When polar orthorhombic (Pca21) Hf0.5Zr0.5O2 with Sn on 6.25% of the cation sites (on a (111) polar-phase template at -2% epitaxial strain, in its own energetically favored orientation, one Hf15Zr15Sn2O64 quasirandom configuration) is calculated with r2SCAN+rVV10, the average AIM (Bader) charge of Sn is 2.62 e, the average AIM (Bader) charge of Hf is 2.73 e, the average AIM (Bader) charge of Zr is 2.69 e and the average AIM (Bader) charge of O is -1.35 e.
We ran PBEsol on Si interstitial migration in fluorite CaF2 (path: the lowest for long-range travel, charge 0) (remark: a rival form or path lies close; not checked against measurements) and found that its lowest eigenvalue of the saddle-point elastic dipole tensor relative to the orientation-averaged ground state (positive for lattice expansion) is -4.1 eV, its intermediate principal value of the saddle-point elastic dipole tensor relative to the orientation-averaged ground state (positive = expansive) is -1.6 eV and its largest principal value of the saddle-point elastic dipole tensor relative to the orientationally averaged ground-state dipole tensor (positive for lattice expansion) is 8.0 eV.
We ran RPBE on r2SCAN geometries on Rh substituting for Ni (Rh_Ni) in Ni2Al3 (#164) (remark: not checked against measurements) and found that its defect formation energy of dissolved Rh, chemical potentials fixed by bulk Rh and bulk Ni is -0.51 eV.
When the C-H pair (C_O–H_i) in beta-Ga2O3 (on O bonded to 3 Ga at 1.91 Å on average, magnetization 1 μB per cell at charge +2 and 0 μB per cell at charge +1, not the lowest-energy form at charge +1) is calculated with HSE06 (remark: it has rearranged away from the named sites; one charge is never the lowest (negative U); such barriers missed their lab check, and real ones can be far lower), the classical e⁻ capture barrier (CCD curve crossing, q_initial = +2) is 0.02 eV and the Marcus barrier for electron capture in charge state +2 is 0.04 eV.
When CHCHCH(ads) → C2H2(ads) + CH(ads) on η2-phase CuAl(001), Al/Cu-terminated, Miller indices referred to axes b < c < a is calculated with harmonic transition-state theory on rev-vdW-DF2 (remark: this method missed its lab check on barriers; the surface itself rearranges), the log10(k_f/s⁻¹) at 200 °C is -9.0, the log10(k_f/s⁻¹) at 300 °C is -5.2, the log10(k_f/s⁻¹) at 400 °C is -2.5 and the log10 of the backward rate constant in site⁻¹ s⁻¹ at 300 °C and unit coverages is -0.6.
We ran rev-vdW-DF2 on Pt(CH3)3Cp adsorbed on Si-terminated PtSi(011) (axes b < a < c) precovered with 2.5 H per nm² (in-plane cell area 1.58 nm²) (remark: this method missed its lab check on clean surfaces) and found that its formation energy (against Pt(CH3)3Cp(g)) is -0.81 eV and its shift in adsorption energy vs. the clean surface (positive if weaker) is 0.02 eV.
When a surface Al atom (bonded to 7 Al, and to Cl and W of the adsorbate; 0.3 Å above the adsorbate-free surface's top heavy atom) beside the adsorbed product of the step WCl5 → WCl4* + Cl* on bare Al(111) (coverage 0.91 per nm²) is calculated with r2SCAN+rVV10 (remark: the product may have lower forms), the min. Al-Al bond distance is 2.80 Å, the longest Al–Al bond length is 2.99 Å, the distance from surface Al to the bonded Cl atom of the adsorbate is 2.33 Å and the distance from surface Al to the bonded W atom of the adsorbate is 2.95 Å.
When the reaction Li* + F* + 2 NMe3(g) → Li vacancy + LiF(NMe3)2(g) at a top Li atom (originally bonded to 5 F) on LiF(100) (1.18 nm² cell) is calculated with rev-vdW-DF2//r2SCAN+rVV10 (remark: not checked against measurements), the ΔE_overall per atom removed is 2.25 eV.
When the N-O pair (N_P–O_P) in cubic GaP (charge 0, spin 1/2, about Cs symmetry, nucleus: P with 4 Ga at 2.35 to 2.38 Å, 5.51 Å from the atom with the most spin) is calculated with DD-PBE0 on HSE06 geometries (remark: the isotropic part lacks core polarization), the isotropic ³¹P hyperfine coupling constant is 42.2 MHz and the axial hyperfine parameter b of phosphorus-31 (with A∥ = a + 2b) is 4.27 MHz.
We ran a mean-field microkinetic model on RPBE//rev-vdW-DF2 (worse than guessing on published processes) on the MoO2(acac)2/Si2H6 thermal ALD process for Mo on Mo(111) (doses: 10 Pa for 2 s then 100 Pa for 10 s, with 5 s purges, acac: acetylacetonate) (remark: this model missed its lab check; the precursor already loosens a ligand as it lands; the model has no sink for the precursor's carbon, so any that stays limits growth; no growth of Mo, with solid SiO2 favoured; that may be false, as this functional puts deposition too far uphill) and found that its net number of Mo atoms deposited per unit area per cycle at 100 °C is 0.00 atoms/nm² and its net number of Mo atoms deposited per unit area per cycle at 200 °C is 0.00 atoms/nm².
When gaseous MnCp(CO)(OH2) (name: aqua(carbonyl)(cyclopentadienyl)manganese) is calculated with binary-encounter-Bethe (BEB) theory on G0W0 levels//ωB97X-D3(BJ) (remark: not checked against measurements; a ground state's spin is unsure), the electron-impact total ionization cross section (TICS) at 8 eV is 0.363 Å², the electron-impact total ionization cross section (TICS) at 10 eV is 1.20 Å², the electron-impact total ionization cross section (TICS) at 12 eV is 2.25 Å², the electron-impact total ionization cross section (TICS) at 15 eV is 4.32 Å², the electron-impact total ionization cross section (TICS) at 20 eV is 8.64 Å² and the electron-impact total ionization cross section (TICS) at 30 eV is 15.2 Å².
We ran r2SCAN on Cl interstitial migration in Ti2N (#136) (kick-out geometry at rest (Cl replaces N, which is ejected), at the highest saddle point of 3D diffusion, 6 nearest-neighbour Ti, N host atoms relaxed off their sites) (remark: rough, from a coarse k-mesh) and found that its defect relaxation volume is 19.6 Å^3.
When La diffusing by the vacancy mechanism in Re (#194) (occupying the Re lattice site, associated with a missing Re atom) is calculated with r2SCAN, the Bader atomic charge of lanthanum in the transition-state configuration is 0.88 e, the transition-state lanthanum magnetic moment is 0 Bohr magnetons, the saddle-point relaxation volume is 7.8 Å^3 and the d_min(La-Re) at the TS is 2.66 Å.
When gaseous Sn(hmds) (name: (bis(trimethylsilyl)amido)tin) is calculated with binary-encounter-Bethe (BEB) theory on G0W0 levels//ωB97X-D3(BJ) (remark: this method missed its lab check), the maximum total electron-impact ionization cross section is 33.7 Å².
We ran PBEsol on r2SCAN geometries on solute Au atoms in Ta4N5 (#87) (element-rich limits at μ_i = μ_i(pure element) or where a vacancy formation energy reaches zero, other compounds neglected) (remark: not checked against measurements; a lower, disordered structure isn't counted; this route is in doubt) and found that its activation energy for interstitial diffusion at equilibrium under Ta-rich conditions, referenced to the most stable site is 7.31 eV and its activation energy for interstitial diffusion at equilibrium under N-rich conditions, referenced to the most stable site is 6.22 eV.
We ran r2SCAN on a Zn atom (bonded to 4 O; 3.77 Å from the defect) at an O vacancy holding one H (charge +1; as H on metal; the missing O was bonded to 4 In; nearest metals In at 2.1 Å, In at 2.2 Å, In at 2.4 Å, In at 2.8 Å and Zn at 3.7 Å) in amorphous In-Zn-O with In:Zn = 2:1 (remark: such values missed their lab check; a learned potential made the glass; the structure isn't a minimum in HSE06) and found that its ⁶⁷Zn C_Q is 18.1 MHz and its electric field gradient asymmetry parameter is 0.30.
When the Be-P pair (Be_In–P_In) in ZB InP (charge 0, Cs symmetry, local vibrational mode: the 9th highest of 13 found about its light atoms, in a phonon gap) is calculated with r2SCAN (remark: its lab check passed, but had no case like this; further local modes may be missing), the wave number within the harmonic approximation is 249 cm-1.
We ran ωB97M-V/C-PCM//B3LYP-D4 on the wet-etch step in which HF and H3O⁺ in water jointly break the V-O bond of the V2O5 cluster model VO(OH)2-OVO(OH)2 (pathway with the new ligand coordinating to the metal first, 3 additional explicit waters, preformed etchant complex at 1 mol/L) (remark: this method missed its lab check; no saddle was found, so a constrained structure stands in for it; a structure keeps a stray imaginary mode; includes the metal's uptake of water; the metal may hold too few waters; forms with a further bridge, which can be much lower, were left out) and found that its G_rel(TS2) at 25 °C (V–O bond rupture, isolated reactants = 0) is 36.2 kJ/mol.
When Mn substituting for Hf (Mn_Hf) in HfZrO4 (#7) (polar orthorhombic phase, Hf and Zr in alternate (001) planes, charge +1, spin 2, about C1 symmetry, nucleus: O with 1 Mn at 1.87 Å and 2 Zr at 2.07 to 2.22 Å, 1.87 Å from the atom with the most spin) is calculated with r2SCAN on HSE06 geometries (remark: a state with opposed spins is lower; the ground state is unsure; in a test radical the isotropic part was over 25% off the all-electron value), the ¹⁷O isotropic hyperfine coupling constant is -2.23 MHz and the ¹⁷O anisotropic hfi parameter (A∥ − a)/2 is 2.69 MHz.
We ran RPBE//r2SCAN+rVV10 on the reaction Ga(CH3)3(g) → Ga(CH3)2* + CH3* (dissociative adsorption; Ga(CH3)2 goes to the N atom and CH3 to the Ga atom) at two top atoms that face each other across a trough (bare Ga and bare N) on clean (10-10)-oriented GaN surface (A = 1.32 nm² per surface cell) (remark: r2SCAN+rVV10 missed its lab check on barriers) and found that its energy barrier measured from the adsorbed state is 0.01 eV, its relative energy of the transition state (zero = separated reactants) is -0.14 eV and its activation energy of the reverse reaction is 0.52 eV.
When Ir(Me-amd)(CO)2* -> Ir(CH3NC(CH3)NCH2)(CO)2* + H* on Ir(111) with 5.6×10¹⁴ CO cm⁻² preadsorbed (1.61 nm² cell, Me-amd: N,N'-dimethylacetamidinate) is calculated with harmonic transition-state theory on rev-vdW-DF2 (remark: this method missed its lab check on clean surfaces' barriers; may be too fast, as any rise to the separated fragments isn't counted), the log10(k_f/s⁻¹) at 200 °C is 2.9, the log10(k_f/s⁻¹) at 300 °C is 4.3 and the log10(k_f/s⁻¹) at 400 °C is 5.4.
We ran r2SCAN ΔSCF on an O atom (bonded to 4 Hf at 2.12 to 2.29 Å; 4.0 Å from the defect's centre; 4.1 Å into the monoclinic HfO2(010) from the electrode's outer plane) at N on O's site (1.5 Å outside the electrode's outer plane) in a stack of m-HfO2(010) sandwiched by W(110) electrodes (remark: atoms' shifts narrowly missed their lab check; one small model of the interface; atoms move off their sites; the shift's zero is unsure by a few tenths of an eV) and found that its O 1s binding energy minus its mean over atoms 3 to 5.5 Å from the metal in monoclinic HfO2(010) without the defect is 0.49 eV.
When the band of the scissor of SiH2 bonded to Cl and Si (one mode per cell) at the reacting site after the step SiH2Cl2(g) → SiH2Cl* + Cl* (at two neighbouring top atoms (bare Si and bare Si)) on (111)-oriented silicon with hydrogen surface termination outside the reaction site (in-plane cell area of 1.2 nm²) is calculated with PBEsol (remark: not checked against measurements; the product may have lower forms; rough, from few k-points), the in-plane IR intensity per cell (x + y) is 74 km/mol.
When Sn adsorbed on a freestanding phosphorene monolayer is calculated with HSE06 (remark: not checked against measurements), the q = 0 formation energy w.r.t. α-Sn is 1.67 eV.
When interstitial H in orthorhombic Sb2Se3 (Pnma) is calculated with DD-RSH-CAM (remark: a lower state may be missing; this method missed its lab check), the trap level E_t − E_v (1+/1-) is 1.00 eV and the trap depth E_c − E_t (1+/1-) is 0.37 eV.
When the reactant complex of the gas-phase protolysis Al(CH3CH(CH3)O)(CH3)2 + CH3SH → Al(CH3CH(CH3)O)(CH3S)(CH3) + CH4 (S = 0) is calculated with ωB97X-D3(BJ), the H–C separation for the bond created by the reaction is 3.34 Å and the Mayer bond index of the H-C bond that the reaction creates is 0.00.
When an isolated slab with 6 metal-atom layers built from bulk ferroelectric Pca21 HfO2 in the (100) orientation (polar along c, both faces bare) is calculated with HSE06 on r2SCAN+rVV10 geometries (remark: not checked against measurements; it may have no barrier to the lower form; only metastable), the surface energy σ (mean of both faces) is 1.52 J/m², the energy above the bulk monoclinic (P21/c) polymorph is 473.2 meV per cation and the absolute vacuum-level difference between the two surfaces is 0.00 eV.
When a Zn atom (bonded to 5 O at 2.02 to 2.29 Å; 2.4 Å from the defect's centre; 0.6 Å into the amorphous In3GaZn2O8 from the interface) at an O vacancy with added H (charge +3; 1.1 Å into the amorphous In3GaZn2O8 from the interface) in a stack of amorphous HfO2 on amorphous In3GaZn2O8 is calculated with r2SCAN ΔSCF on HSE06 geometries (remark: atoms' shifts narrowly missed their lab check; one small model of the interface; includes a wider rearrangement of the stack; atoms move off their sites; the passivant doesn't stay bonded at the defect), the Zn 2p core-level shift (CLS) referenced to the same atom in the defect-free cell is 0.77 eV.
When vanadium (V, which isn't a vacancy) on Ge's site in rutile GeO2 (P42/mnm) (charge 0, spin 1/2, about D2h symmetry, nucleus: O with 2 Ge at 1.88 Å and 1 V at 1.92 Å, 1.92 Å from the atom with the most spin, mean of 2 alike) is calculated with r2SCAN on HSE06 geometries, the ¹⁷O C_Q is 5.90 MHz and the Voronoi spin population of the atom is -0.016 electrons.
When the bound F–vacancy pair, with the vacancy on the Mo site, in MoC (#187) (F at Mo vacancy, 5 Mo and 4 C neighbours, host C displaced off lattice sites, vacancy formation included, F2 gas and elemental Mo references) is calculated with r2SCAN (remark: not checked against measurements), the dissolution energy neglecting zero-point vibrations is 4.02 eV and the ZPE-corrected solution energy is 4.05 eV.
We ran PBEsol on Ca-doped monoclinic Hf0.5Zr0.5O2 (P21/c) with Ca on 6.25% of cation sites and charge-compensating vacancies on 3.12% of O sites (on a (111) polar-phase template at +2% epitaxial strain, in its own energetically favored orientation, one Hf15Zr15Ca2O62 quasirandom configuration) (remark: not checked against measurements) and found that its energy relative to the polar o-phase (Pca2_1) film is -10.0 meV per formula unit.
We ran LAK ΔSCF on r2SCAN geometries on an In atom (with a share of the trapped electrons; neighbours O at 2.13, 2.24, 2.25, 2.26 and 2.31 Å; nearest metal In at 2.89 Å; 2.47 Å from the defect) at an O vacancy holding one H (charge -1; as H on metal; the missing O was bonded to 4 In; nearest metals In at 2.1 Å, In at 2.1 Å, In at 2.5 Å, In at 2.6 Å and In at 2.8 Å) in amorphous InGaZnO_x (In/Ga/Zn molar ratio 3/1/1) (remark: not checked against measurements; a learned potential made the glass; it may ionize in a larger cell; metals trap two of the electrons, and in HSE06 such forms are almost never as stable as charge +1; without the cell's charged background, about 0.2 eV higher per unit of positive charge) and found that its In 3d core-level binding energy shift relative to the In average in the defect-free film is -0.44 eV.